Simulation summary

When F on N's site in wurtzite GaN [P63mc] (charge +2, no free-carrier scattering, 1e20 defects/cm³, averaged over directions) is calculated with r2SCAN + T-matrix and Boltzmann transport (remark: this method missed its lab check on dopants that give free carriers; the defect's scattering is probably a little low), the κL (300 K, boundary MFP 20 nm) is 15.6 W/(m K), the κL (300 K, boundary MFP 100 nm) is 32.1 W/(m K) and the κL (300 K, boundary MFP 1000 nm) is 61.1 W/(m K).
When B1 titanium carbide is calculated with RPBE (remark: not checked against measurements), the areal ballistic conductance for transport normal to the (001) plane is 0.302 ×10¹⁵ S/m², the areal ballistic conductance for transport normal to the (110) plane is 0.318 ×10¹⁵ S/m², the areal ballistic conductance for transport normal to the (111) plane is 0.330 ×10¹⁵ S/m² and the ⟨G/A⟩ in the ballistic limit, averaged over all plane normals is 0.320 ×10¹⁵ S/m².